LiTa6O15 [Pmc21] by r²SCAN -> avg. Bader charge (Li) 0.91 e, avg. Bader charge (Ta) 2.97 e, avg. Bader charge (O) -1.25 e
monoclinic Sc5Ru [C2/m] by r²SCAN -> avg. Bader charge (Sc) 0.64 e, avg. Bader charge (Ru) -3.21 e
orthorhombic ScMoB3 [Cmcm] by r²SCAN -> avg. Bader charge (Sc) 1.57 e, avg. Bader charge (Mo) 0.72 e, avg. Bader charge (B) -0.76 e
monoclinic In3HfF9 [Cc] by r²SCAN -> avg. Bader charge (In) 1.33 e, avg. Bader charge (Hf) 2.92 e, avg. Bader charge (F) -0.77 e
tetragonal MoPd2Ag [P4/mmm] by r²SCAN -> avg. Bader charge (Mo) 0.75 e, avg. Bader charge (Pd) -0.40 e, avg. Bader charge (Ag) 0.04 e
trigonal CaGa2Si2 [P-3m1] by r²SCAN -> avg. Bader charge (Ca) 1.39 e, avg. Bader charge (Ga) 0.23 e, avg. Bader charge (Si) -0.93 e
orthorhombic LaBiSb [Cmcm] by r2SCAN+rVV10 -> avg. Bader charge (La) 1.43 e, avg. Bader charge (Bi) -0.78 e, avg. Bader charge (Sb) -0.64 e
orthorhombic Ba3GaBi3 [Cmce] by r2SCAN+rVV10 -> avg. Bader charge (Ba) 1.29 e, avg. Bader charge (Ga) 0.05 e, avg. Bader charge (Bi) -1.30 e
tetragonal La3HfPd12 [P4/mmm] by r²SCAN -> avg. Bader charge (La) 1.46 e, avg. Bader charge (Hf) 1.85 e, avg. Bader charge (Pd) -0.52 e
rhombohedral Sc4Ru2CuGa [R-3m] by r²SCAN -> avg. Bader charge (Sc) 1.50 e, avg. Bader charge (Ru) -1.90 e, avg. Bader charge (Cu) -1.08 e, avg. Bader charge (Ga) -1.10 e
tetragonal Zr3Bi [I-4] by r²SCAN -> avg. Bader charge (Zr) 0.59 e, avg. Bader charge (Bi) -1.76 e
cubic Am2Ta2O7 [Fd-3m] by r²SCAN -> avg. Bader charge (Am) 1.75 e, avg. Bader charge (Ta) 2.92 e, avg. Bader charge (O) -1.33 e
C7H6CuN4 [Cmcm] by r2SCAN+rVV10 -> avg. Bader charge (Cu) 1.08 e, avg. Bader charge (C) 0.26 e, avg. Bader charge (N) -0.81 e, avg. Bader charge (H) 0.06 e
tetragonal RhIr2Ga3 [P4/mmm] by r²SCAN -> avg. Bader charge (Rh) -0.64 e, avg. Bader charge (Ir) -0.89 e, avg. Bader charge (Ga) 0.81 e
tetragonal Ni3Ge [I4/mmm] by r²SCAN -> avg. Bader charge (Ni) -0.05 e, avg. Bader charge (Ge) 0.16 e
monoclinic FrTa(PO4)2 [C2/m] by r²SCAN -> avg. Bader charge (Fr) 0.94 e, avg. Bader charge (Ta) 3.17 e, avg. Bader charge (P) 3.89 e, avg. Bader charge (O) -1.49 e
monoclinic Hg2MoF5 [C2/m] by r2SCAN+U -> avg. Bader charge (Hg) 0.48 e, avg. Bader charge (Mo) 2.58 e, avg. Bader charge (F) -0.71 e
triclinic Zn2Ga5Al2 [P-1] by r²SCAN -> avg. Bader charge (Zn) -0.12 e, avg. Bader charge (Ga) -0.25 e, avg. Bader charge (Al) 0.74 e
Ni2In-type SrF2 [P63/mmc] by r²SCAN -> avg. Bader charge (Sr) 1.71 e, avg. Bader charge (F) -0.86 e
trigonal Ag5MgSbO6 [P-31c] by r²SCAN -> avg. Bader charge (Ag) 0.53 e, avg. Bader charge (Mg) 1.77 e, avg. Bader charge (Sb) 2.99 e, avg. Bader charge (O) -1.23 e
orthorhombic SrNi2Si2 [Fddd] by r²SCAN -> avg. Bader charge (Sr) 1.39 e, avg. Bader charge (Ni) -0.70 e, avg. Bader charge (Si) 0.00 e
Nb6Mo5Pd [Immm] by r²SCAN -> avg. Bader charge (Nb) 0.69 e, avg. Bader charge (Mo) -0.57 e, avg. Bader charge (Pd) -1.26 e
Sr2InGa2 [P4/mbm] by r²SCAN -> avg. Bader charge (Sr) 1.29 e, avg. Bader charge (In) -0.75 e, avg. Bader charge (Ga) -0.91 e
monoclinic C15H14N2O3 [Cc] by r2SCAN+rVV10 -> avg. Bader charge (C) 0.21 e, avg. Bader charge (H) 0.10 e, avg. Bader charge (O) -1.18 e, avg. Bader charge (N) -0.53 e